Computed values

Crystal & Symmetry & Case & Functional & Remark & Cleavage energy [J/m²] \\
\hline
SnSe & P21/m & sheet, 1 layer & rVV10 & doubtful: the cells may differ in a second way, such as a distortion that only some of them made, so their differences needn't come from the stated change & 0.51 \\